Calculated properties

crystal, symmetry, case, theory, result
Ru6MoNb, "P4/mmm, no. 123", "W_{Nb}, 1 in 4", DFT (PBEsol), density of states within about 0.4 eV of the Fermi energy 0.991 states/eV per atom
MoTaS4, "P-6m2, no. 187", "V_{Mo}[0], 24-atom cell", rev-vdW-DF2, density of states within about 0.4 eV of the Fermi energy 0.691 states/eV per atom
La3GeN, "C2/m, no. 12", "V_{La}[0] (14-fold site), 30-atom cell", r2SCAN+SOC, density of states within about 0.4 eV of the Fermi energy 0.667 states/eV per atom
Mn2CrC, "Cmcm, no. 63", -, DFT-LDA, density of states within about 0.4 eV of the Fermi energy 0.983 states/eV per atom
Sr8Te5Se, "C2/m, no. 12", -, HSE06 hybrid DFT, density of states within about 0.4 eV of the Fermi energy 0.183 states/eV per atom
Co2VSi3, "R3m, no. 160", -, HISS+SOC, density of states within about 0.4 eV of the Fermi energy 0.270 states/eV per atom
MoTa5N6, "P-6, no. 174", -, HSE06 hybrid DFT, density of states within about 0.4 eV of the Fermi energy 0.217 states/eV per atom
Sc3ZrO6, P21/m, "N substituting for O (site 2 of 6), 1 in 24", DFT (PBEsol), density of states within about 0.4 eV of the Fermi energy 0.073 states/eV per atom
Pt3Co, "P-6m2, no. 187", "Fe_{Co}, 1 in 9", DFT-LDA, density of states within about 0.4 eV of the Fermi energy 1.168 states/eV per atom; spin polarization near the Fermi level -36.30 %; total spin moment per cell 26.85 μB; highest spin moment of any atom 3.008 μB
Ga2NiFe, "P4/mmm, no. 123", "Al_{Ga}, 1 in 16", HSEsol, density of states within about 0.4 eV of the Fermi energy 0.179 states/eV per atom
IrZr3Hf3Sb2, "P31m, no. 157", "Mn_{Zr}, 1 in 9", HISS, density of states within about 0.4 eV of the Fermi energy 0.485 states/eV per atom; spin polarization near the Fermi level 4.20 %; total spin moment per cell 4.015 μB; highest spin moment of any atom 4.568 μB
In11Ti5, "P4mm, no. 99", "Zn_{In} (site 6 of 7), 1 in 22", DFT-LDA, density of states within about 0.4 eV of the Fermi energy 0.600 states/eV per atom